Calculated properties

ε-molybdic oxide, Ge replacing Mo (Ge_Mo), 1 of 8 replaced / LDA (remark: doubtful) / calculated largest energy gap near the Fermi level 0.648 eV; vs measured: undoped MoO3 (Pnma): band gap 2.9 eV (direct)
Mg2Co3Ga (space group P63/mmc) / PET-OMat-S (machine-learned potential) / E_f -0.14 eV per atom
Sn2Mo2S5Se3 (space group Cm) / r2SCAN+D3(BJ)-ATM / m_e* 1.47 m0
BaMg2Bi2 (space group I4/mmm), (101) surface, 8.8 Å film / HSE06 / calculated direct gap E_g,dir 1.253 eV
Al3B2As5 (space group I-4m2), (100) surface, 5.6 Å film / HISS / calculated E_g 0.00 eV
In3Ga2AsSb4 (space group C2), Si replacing Ga (Si_Ga) (site 2 of 2), 1 of 6 replaced / LDA (remark: doubtful: it includes the strain energy of another functional's geometry) / ΔE_sub 1.18 eV
BaPt4Si4 (space group I4/m), Sr replacing Ba (Sr_Ba), 1 of 4 replaced / r2SCAN / density of states N(E) averaged over approximately E_F ± 0.4 eV 0.252 states/eV per atom
Ti2Fe3Sb2 (space group R3m), Se replacing Sb (Se_Sb) (13-fold site), 1 of 8 replaced / PBEsol (remark: doubtful) / ΔE_sub 0.83 eV
In4Al3P4As3 (space group Cm) / HSE06 / calculated largest energy gap near the Fermi level 1.579 eV / calculated HOMO-LUMO gap 1.579 eV
LiNbO3-type magnesium metatitanate / DD-RSH-CAM / calculated largest energy gap near the Fermi level 6.567 eV / calculated HOMO-LUMO gap 6.567 eV; vs measured: MgTiO3 (R-3): band gap 3.7 eV (298 K)
Ca3Sn (space group P63/mmc), (0001) face, 8.3 Å slab / optB88-vdW (remark: doubtful: it includes the strain energy of another functional's geometry) / surface energy γ 0.72 J/m^2
AuLaBaTe<sub>3</sub> (space group Cmcm), neutral Te on the Au site, 36-atom cell, chemical potentials of the pure elements / r2SCAN / energy of formation 1.58 eV
Hf2NiAsP (space group P63/mmc), (10-10) face, 6.5 Å slab / r2SCAN / density of states N(E) averaged over approximately E_F ± 0.2 eV 0.296 states/eV per atom
ScTi2Al4 (space group I4/mmm), neutral Ti on the Sc site (Ti_Sc), 28-atom supercell, elemental reference states / LDA (remark: doubtful: it includes the strain energy of another functional's geometry) / energy of formation 0.89 eV
HgGaTeI, Ge replacing Ga (Ge_Ga) in a sheet, 1 of 9 replaced / HISS (remark: doubtful) / net spin magnetization integrated over the cell 1 Bohr magnetons
Rb3K2LiBi2 (space group R-3m) / mBEEF / m_e* 0.13 m0